Calculated properties

- In$_{2}$O$_{3}$ in the amorphous phase, O atom (bonded to 3 In; 2.56 Å from the defect) at an O vacancy holding one H (charge +1; as H on metal; the missing O was bonded to 4 In; nearest metals In at 2.0 Å, In at 2.1 Å, In at 2.4 Å, In at 2.4 Å and In at 3.7 Å): LAK on r2SCAN geometries (remark: such values missed their lab check; a learned potential made the glass) quadrupole coupling C_Q of ¹⁷O 4.00 MHz
- indium zinc oxide (amorphous, 2 In per 1 Zn), In atom (neighbours O at 2.01, 2.11, 2.13 and 2.22 Å; nearest metal In at 3.15 Å; 2.02 Å from the defect) at an O vacancy (charge +1; the missing O was bonded to 2 In and 1 Zn; nearest metals Zn at 2.0 Å, In at 2.0 Å, In at 2.0 Å, In at 3.6 Å and Zn at 3.6 Å): r²SCAN (remark: a learned potential made the glass; the structure isn't a minimum in HSE06; it may ionize in a larger cell; this form is never the stable one in HSE06) net s spin on the atom (in its PAW sphere) 0.005 electrons, net p spin on the atom (in its PAW sphere) 0.007 electrons, net d spin on the atom (in its PAW sphere) 0.006 electrons
- the gas-phase ion-pair formation e⁻ + AlMe(tBu) → AlMe⁺ + tBu⁻ + e⁻: CCSD(T)//ωB97X-D3(BJ) (remark: not checked against measurements) thermochemical threshold energy at 0 K 9.19 eV
- bare W(110), surface W atom (bonded to H and 10 W, and to C and Si of the adsorbate; 0.1 Å above the adsorbate-free surface's top heavy atom; one of 2 alike) beside the adsorbed product of the step SiMe3(NMe2) → SiMe3* + NMe2*, coverage 0.88 per nm²: r2SCAN+rVV10 (remark: the product may have lower forms) bond length W-H 2.14 Å, shortest bond length W-W 2.74 Å, longest bond length W-W 3.21 Å, bond length W-C (to the adsorbate) 2.65 Å, bond length W-Si (to the adsorbate) 2.77 Å
- zinc-blende InP (F-43m), interstitial H, net spin 1 μB at charge 0 and 0 μB at charge -1, in a metastable form at charge 0: HISS (remark: one charge is never the lowest (negative U); this method missed its lab check) transition level above valence band (0/-1) 0.73 eV, transition level below conduction band (0/-1) 1.00 eV
- free-standing (001) slab of polar orthorhombic (Pca21) ZrO$_{2}$ with 6 cation layers, bulk P ∥ c, 1 × [substitutional N_O on the +P face, H⁺(ads) on the −P face] per 27 Å² cell: LDA on r2SCAN+rVV10 geometries (remark: not checked against measurements) surface energy (mean of both faces, relative to the crystal and free NH3 and H2O at 0 K) 2.34 J/m2, energy relative to the bulk monoclinic (P21/c) phase and free NH3 and H2O at 0 K 690.9 meV per cation, energy of the crystal that it was cut from relative to the bulk monoclinic (P21/c) phase 40.1 meV per cation
- SiO2 (P3121), α-quartz structure, in uniaxial strain normal to (11-20), lateral lattice held: r²SCAN stiffness of the softest long-wavelength acoustic wave (at 30% tensile strain) 32.6 GPa
- wurtzite AlN alloyed with Ca and Hf at 8.33% and 8.33% of the cation sites, respectively, (0001) growth plane, -3% biaxial strain, disorder represented by a single quasi-random Al$_{40}$Ca$_{4}$Hf$_{4}$N$_{48}$ supercell: r2SCAN+rVV10 mean Bader charge of Al 2.50 e, mean Bader charge of Ca 1.42 e, mean Bader charge of Hf 2.31 e, mean Bader charge of N -2.39 e